Formula; Symmetry; System; Theory; Result
K3NbO8; #121; -; PBE; theoretical smallest direct gap 3.004 eV
In3GaPSb3; #25; -; MACE-MPA-0 (machine-learned potential); lowest optical phonon at the zone centre (negative if imaginary) 41.41 cm⁻¹
Ta3NbAs3P; C2; +1.6% biaxial strain in the (001) plane; PET-MAD-S 1.6+D3(BJ) (machine-learned potential); volume 17 Å³/atom
BiInO2Te; #107; constrained to the BiInO2Se lattice; LDA; "mean distance to the nearest neighbour 2.380 Å; mean distance from the Te site to its 21 nearest neighbours 3.483 Å"